Calculated properties

With PET-OMat-S (machine-learned potential), we obtain for CrMoC2 (P63/mmc) an elastic constant C44 of 280.1 GPa. Calculations on HfPbAg2O4 (P-3m1) with MACE-MPA-0 (machine-learned potential) yield an elastic constant C44 of 4.37 GPa.